Simulation summary

formula, symmetry, functional, small-sphere absorption in water over the 400–700 nm range [μm²/μm³], small-sphere absorption in water over the 700–1350 nm range [μm²/μm³]
Ni2PtGe, "Cmcm, orthorhombic", r2SCAN, 20, 5.5
Ca5Y3Se8, "R-3m, rhombohedral", r2SCAN+rVV10, 5.1, 32
Ni6PtSb, "Fm-3m, cubic", r2SCAN, 18, 3.0
D03 YMg3, "Fm-3m, cubic", r2SCAN, 17, 4.8
Sc3Cu4Sn2Si2, "Immm, orthorhombic", r2SCAN, 11, 4.5
Mn3Zn5, Cmmm, r2SCAN, 14, 4.5
SrNiCuGe, "R3m, rhombohedral", r2SCAN, 29, 5.7
YSc2AlO, "P4/mmm, tetragonal", r2SCAN, 18, 4.2